DFT results

* AlAs3Ga2 (space group P-4m2, No. 115), +1.5% biaxial strain parallel to (110): PET-MAD-S 1.6 (machine-learned potential) cell volume per atom 23.2 Å3/atom
* HfS6SnZr (space group P3m1, No. 156), +2.25% biaxial strain parallel to (0001): vdW-DF-cx theoretical Eg (direct) 1.235 eV
* ordered GaAs0.5Sb0.5 (space group Pmm2, No. 25), -1% biaxial strain parallel to (001): GGA-PBE longest Sb bond length in the first coordination shell 2.677 Å, out-of-plane strain ε⊥ for the (001) orientation 0.868 %
* ordered Ba0.5Sr0.5TiO3 (space group P4/mmm, No. 123), -1.5% biaxial strain parallel to (110): GLLB-SC me* 0.75 m₀